DFT results

ωB97M-V/SMD//B3LYP-D4 predicts that hydrolytic cleavage of the tungsten–oxygen bond of the WO3 model compound WO2(OH)-OWO2OH by H2O in an aqueous medium (model with 6 extra explicit waters, bond hydrolysis in pure water) (remark: this method missed its lab check; the change with temperature is unreliable; the metal has fewer neighbors than in many solids, so may react far more easily than its film; the metal may hold too few waters; ωB97M-V's barriers on metals are below measured ones; forms with a further bridge, which can be much lower, were left out) has a ΔG‡(80 °C, largest rise from reactants or any earlier minimum) of 53.2 kJ mol⁻¹, a log10 of the Eyring rate constant per bond (s⁻¹) in pure water at 80 °C of 5.0, a ΔG‡(160 °C, largest rise from reactants or any earlier minimum) of 55.1 kJ mol⁻¹ and a log10 of the Eyring rate constant per bond (s⁻¹) in pure water at 160 °C of 6.3.
ωB97M-V/SMD//B3LYP-D4 predicts that the aqueous reaction in which F⁻ breaks the Ge-Ge bond of the Ge model cluster Ge(GeH3)(OH)2-GeH3 (associative pathway, 6 additional explicit waters, etchant concentration 1 mol/L) (remark: this method missed its lab check; the change with temperature is unreliable; ωB97M-V's barriers for Ge and SiGe are far above those from measured etch rates) has a ΔG‡(80 °C, largest rise from reactants or any earlier minimum) of 116.5 kJ mol⁻¹ and a log10(k_Eyring/s⁻¹) per bond at 80 °C with 1 mol/L etchant of -4.4.
ωB97M-V/SMD//B3LYP-D4 gives Sn–O bond cleavage in SnF3-OSn(OH)3 (a cluster model of SnO2) by H3PO4 in aqueous solution (3 additional explicit H₂O, etchant at 1 mol L⁻¹, path starting with binding of the new group at the metal center) (remark: this method missed its lab check; the change with temperature is unreliable; rough, as its top isn't a saddle; the metal has fewer neighbors than in many solids, so may react far more easily than its film; the metal may hold too few waters; ωB97M-V's barriers on metals are below measured ones; forms with a further bridge, which can be much lower, were left out) a ΔG‡(80 °C, largest rise from reactants or any earlier minimum) of 73.4 kJ mol⁻¹, a log10(k_Eyring/s⁻¹) per bond at 80 °C with 1 mol/L etchant of 2.0, a ΔG‡(160 °C, largest rise from reactants or any earlier minimum) of 75.1 kJ mol⁻¹ and a log10(k_Eyring/s⁻¹) per bond at 160 °C with 1 mol/L etchant of 3.9.
ωB97M-V/SMD//B3LYP-D4 gives the aqueous cleavage of the Si-Si bond of SiH2(SiH3)-SiH3 (a cluster model of silicon) by F⁻ (2 further explicit waters, etchant at 1 mol/L, associative path) (remark: this method missed its lab check; the change with temperature is unreliable; rough, as its top isn't a saddle) a ΔG‡(80 °C, largest rise from reactants or any earlier minimum) of 88.6 kJ mol⁻¹ and a log10(k_Eyring/s⁻¹) per bond at 80 °C with 1 mol/L etchant of -0.2.
ωB97M-V/SMD//B3LYP-D4 predicts that Si–O bond cleavage in SiF3-OSiH3 (a cluster model of SiO2) by HF in aqueous solution (associative pathway, 2 additional explicit waters, etchant concentration 1 mol/L) (remark: this method missed its lab check; the change with temperature is unreliable) has a ΔG‡(80 °C, largest rise from reactants or any earlier minimum) of 53.4 kJ mol⁻¹ and a log10(k_Eyring/s⁻¹) per bond at 80 °C with 1 mol/L etchant of 5.0.
ωB97M-V/SMD//B3LYP-D4 predicts that the Si–N bond-breaking reaction between H2PO4⁻ and a cluster mimicking silicon nitride (Si(NH2)(OH)2-NH2) under aqueous conditions (associative pathway, 3 additional explicit waters, etchant concentration 1 mol/L) (remark: this method missed its lab check; the change with temperature is unreliable; ωB97M-V's Si-N barriers are far below those from measured etch rates) has a ΔG‡(80 °C, largest rise from reactants or any earlier minimum) of 38.7 kJ mol⁻¹, a log10(k_Eyring/s⁻¹) per bond at 80 °C with 1 mol/L etchant of 7.1, a ΔG‡(160 °C, largest rise from reactants or any earlier minimum) of 55.8 kJ mol⁻¹ and a log10(k_Eyring/s⁻¹) per bond at 160 °C with 1 mol/L etchant of 6.2.